DFT results

Ni2TiAl [Fm-3m] by r2SCAN => lightness in the CIE L*a*b* color space 75, redness (a*) -6, yellowness (b*) 3, C*ab 7
Ca2PdGa5 [#63] by r2SCAN => lightness in the CIE L*a*b* color space 83, redness (a*) -1, yellowness (b*) 2, C*ab 2
La2Mg4NiAu [#38] by r2SCAN => lightness in the CIE L*a*b* color space 84, redness (a*) -1, yellowness (b*) 2, C*ab 2
TaNbMo4 [#65] by r2SCAN => lightness in the CIE L*a*b* color space 80, redness (a*) 2, yellowness (b*) -3, C*ab 4
Ti2FePd [#123] by r2SCAN => lightness in the CIE L*a*b* color space 76, redness (a*) 2, yellowness (b*) 2, C*ab 3
Rh6In5Ga [Cmmm] by r2SCAN => lightness in the CIE L*a*b* color space 74, redness (a*) 2, yellowness (b*) 4, C*ab 5
YHfRu2 [Fm-3m] by r2SCAN => lightness in the CIE L*a*b* color space 74, redness (a*) 0.00, yellowness (b*) 9, C*ab 9
Nb2NiRh [#139] by r2SCAN => lightness in the CIE L*a*b* color space 85, redness (a*) 1, yellowness (b*) 7, C*ab 7